LAK run on SnGe in P2/c (remark: doubtful: it includes the strain energy of another functional's geometry) finished: formation energy from the elements = 0.49 eV atom⁻¹
SevenNet-0 (machine-learned potential) run on Ni2CuSn in R3m, -2% biaxial strain in the (0001) plane finished: strain energy = 5.592 meV/atom, mean in-plane stress σ∥ (positive = tensile) = -3.413 GPa
MACE-MPA-0 (machine-learned potential) run on K2AuMnCl6 in P-3m1 (remark: without LO-TO splitting) finished: highest Γ-point phonon frequency = 240 1/cm
DFT (PBE) run on PbSc2ZrO6 in I-42m (remark: doubtful: it includes the strain energy of another functional's geometry) finished: formation energy from the elements = -2.76 eV atom⁻¹
WC run on B2 platinum manganese in Pm-3m (remark: not the ground state) finished: net spin moment = 2.19 Bohr magnetons per atom
DFT (PBEsol) run on GaAlP2 in Pmn2_1, +3% (001) biaxial strain finished: lowest zone-center optical phonon frequency (negative if imaginary) = 99.39 1/cm
MACE-MPA-0+D3(BJ) (machine-learned potential) run on zinc blende gallium antimonide in F-43m finished: Vickers hardness HV from an empirical formula = 3.855 GPa, vL (polycrystal) = 3.994 km/s, transverse wave speed cT in a polycrystalline solid = 2.148 km/s, Debye temperature (elastic) = 233.1 K [measured: Knoop hardness = 448 kgf/mm², or 4.39 GPa (single crystal), longitudinal speed of sound = 4.26 km/s (298 K), transverse speed of sound = 2.52 km/s, Debye temperature = 265 K (bulk value)]
r2SCAN+rVV10 run on YIn3N4 in Cmmm (remark: doubtful: the gap is so narrow that the bands may be crossed or inverted) finished: calculated smallest valence-to-conduction band gap at the same k-point = 0.101 eV